DFT results

| Crystal | Space group | Functional | Result | expt. |
|---|---|---|---|---|
| triclinic Li₂PbTcCl₈ | P1̄, no. 2 | r2SCAN+rVV10 shifted to the HSE06 gap | refractive index in the long-wavelength limit 2.02; ion-clamped dielectric constant 4.07; refractive index n (λ = 589 nm) 2.16; birefringence Δn at long wavelengths 0.161; birefringence at 589 nm 0.292; photon energy hν at the 1 per micron onset of direct absorption 2.67 eV | - |
| beta-gallium oxide | - | r2SCAN shifted to the HSE06 gap | refractive index in the long-wavelength limit 1.86; ion-clamped dielectric constant 3.47; refractive index n (λ = 589 nm) 1.89; birefringence Δn at long wavelengths 0.024; birefringence at 589 nm 0.022; V-number 43 | refractive index 1.95 (β, at 589 nm), electronic permittivity 3.53 (β) |
| C16H19ClO2S | P-1 | r2SCAN+rVV10 shifted to the HSE06 gap | refractive index in the long-wavelength limit 1.74; ion-clamped dielectric constant 3.03; refractive index n (λ = 589 nm) 1.78; birefringence Δn at long wavelengths 0.271; birefringence at 589 nm 0.312; V-number 26 | - |
| monoclinic Li₂MnCl₆ | P2₁/c, no. 14 | r2SCAN+U shifted to the HSE06 gap | refractive index in the long-wavelength limit 2.05; ion-clamped dielectric constant 4.22; refractive index n (λ = 589 nm) 2.38; birefringence Δn at long wavelengths 0.042; birefringence at 589 nm 0.087; photon energy hν at the 1 per micron onset of direct absorption 2.21 eV | - |
| monoclinic CsV₃O₈ (cesium trivanadate) | P2₁/m, no. 11 | r2SCAN shifted to the HSE06 gap | refractive index in the long-wavelength limit 2.11; ion-clamped dielectric constant 4.45; refractive index n (λ = 589 nm) 2.20; birefringence Δn at long wavelengths 0.146; birefringence at 589 nm 0.197; V-number 15 | - |
| triclinic Gd₃BiO₇ | P1̄, no. 2 | r2SCAN shifted to the HSE06 gap | refractive index in the long-wavelength limit 2.10; ion-clamped dielectric constant 4.41; refractive index n (λ = 589 nm) 2.17; birefringence Δn at long wavelengths 0.063; birefringence at 589 nm 0.070; V-number 18 | - |
| Na2MgTeS4 | Imma | r2SCAN shifted to the HSE06 gap | refractive index in the long-wavelength limit 2.91; ion-clamped dielectric constant 8.46; refractive index n (λ = 589 nm) 3.48; birefringence Δn at long wavelengths 0.263; birefringence at 589 nm 0.665; photon energy hν at the 1 per micron onset of direct absorption 1.74 eV | - |
| Rb3Li3Sb2 | R-3m | r2SCAN+rVV10 shifted to the HSE06 gap | refractive index in the long-wavelength limit 2.44; ion-clamped dielectric constant 5.95; refractive index n (λ = 589 nm) 3.17; birefringence Δn at long wavelengths 0.021; birefringence at 589 nm 0.204; photon energy hν at the 1 per micron onset of direct absorption 1.87 eV | - |